DFT results

Task: estimate the r2SCAN+rVV10 result for triclinic C9H16N3O5P in P-1.
Answer: hole effective mass m_h* at 18° to the [101] axis 18 m₀ and hole effective mass m_h* at 17° to the [10−1] axis 24 m₀

Task: estimate the r2SCAN+rVV10 result for monoclinic CsBiMgTe3 in P2_1/m.
Answer: b-axis hole effective mass 0.32 m₀, effective hole mass along a direction 3° from the a axis 1.1 m₀ and hole effective mass at 3° from the c* axis 18 m₀

Q: What does r2SCAN meta-GGA give for monoclinic Cs8ZrMo6O24 in C2/m?
A: The hole effective mass at 4° from the c axis is 33 m₀.

Task: estimate the r2SCAN meta-GGA result for Ra3Cu2H8 in R-3m.
Answer: m_h (∥ ab) 4.9 m₀ and hole eff. mass (c direction) 0.50 m₀

Task: estimate the r2SCAN meta-GGA result for tetragonal K3AmF8 in I4/mmm.
Answer: m_h (∥ ab) 26 m₀ and hole eff. mass (c direction) 6.3 m₀

Q: What does r2SCAN+rVV10 give for triclinic C11H11N3S2 in P-1?
A: The effective mass of holes at 3° to the bc-plane normal is 9.7 m₀ and the hole effective mass m_h* at 10° to the [011] axis is 44 m₀.

Q: What does r2SCAN+rVV10 give for triclinic C8H13NO3 in P-1?
A: The hole effective mass at 9° from the c axis is 3.3 m₀, the effective mass of holes at 11° to the bc-plane normal is 8.7 m₀ and the hole effective mass m_h* at 3° from the b* axis is 35 m₀.

Task: estimate the r2SCAN meta-GGA result for orthorhombic CmBS3 in Pna2_1.
Answer: hole eff. mass (c direction) 1.3 m₀, hole effective mass along the a axis 4.0 m₀ and b-axis hole effective mass 5.3 m₀

Q: What does r2SCAN+rVV10 give for CuC2N3 in Cmcm?
A: The hole eff. mass (c direction) is 0.53 m₀, the hole effective mass along the a axis is 3.1 m₀ and the b-axis hole effective mass is 14 m₀.

Q: What does r2SCAN+rVV10 give for trigonal CaBrCl in P3m1?
A: The m_h (∥ ab) is 3.0 m₀ and the hole eff. mass (c direction) is 0.79 m₀.

Task: estimate the r2SCAN+rVV10 result for monoclinic C10H12AgAsF6N4 in C2/c.
Answer: m_h* along [10−1] 2.5 m₀, hole effective mass m_h* at 7° to the [101] axis 10 m₀ and b-axis hole effective mass 16 m₀

Task: estimate the r2SCAN+rVV10 result for rhombohedral Mg3Al2Se6 in R3.
Answer: m_h (∥ ab) 4.1 m₀ and hole eff. mass (c direction) 0.72 m₀